Calculated properties

| Formula | Case | Method | Remark | Doping-induced energy shift of the bottom level of the split CB edge manifold [eV] | Spectral weight (split conduction band edge, lowest level) [%] | ΔEC on doping, 2nd-lowest sublevel of the split edge [eV] | Unfolded spectral weight of the second-lowest component of the split conduction band minimum [%] |
|---|---|---|---|---|---|---|---|
| F-43m AlAs with [Ge_As] = 1.4×10²¹ cm⁻³ (6.25% of As sites) | periodic array of neutral dopants, at the undoped r2SCAN lattice, no spin-orbit coupling | TASK on r2SCAN geometries | not checked against measurements | 0.062 | 66 | 0.112 | 33 |
| ZnO (hexagonal, P63mc) with 6.25% As occupancy on the Zn site (2.6×10²¹ cm⁻³) | periodic array of neutral dopants, at the undoped r2SCAN lattice, site symmetry m, no spin-orbit coupling | r2SCAN | not checked against measurements | -1.824 | 8 | 0.484 | 76 |